DFT results

Compound, Method, Remark, Reaction Gibbs energy Δ_rG at 100 °C and 1 bar [kJ mol⁻¹], Reaction Gibbs energy Δ_rG at 200 °C and 1 bar [kJ mol⁻¹], Reaction Gibbs energy Δ_rG at 300 °C and 1 bar [kJ mol⁻¹], Reaction Gibbs energy Δ_rG at 400 °C and 1 bar [kJ mol⁻¹]
gas-phase formation of BCl2SiH3 and SiH3Cl from BCl3 and Si2H6 by silylation, ωB97M-V//ωB97X-D3(BJ), not checked against measurements, -5.5, -6.8, -8.0, -9.1